Computed values

Crystal  System  Method  d(Y–Cl) for the bond broken by the reaction [Å]  Y-Cl MBO (bond broken on reaction)  d(Al–I) for the bond broken by the reaction [Å]  Al-I MBO (bond broken on reaction)  Y-I internuclear distance for the bond formed in going from reactants to products [Å]  Mayer bond order (MBO) of the Y–I bond created during the reaction
an intermediate of the gas-phase ligand exchange YCl3 + AlI3 → YCl2I + AlClI2  singlet, with both the old and the new bonds  ωB97X-D3(BJ)  2.84  0.33  2.56  0.81  3.01  0.53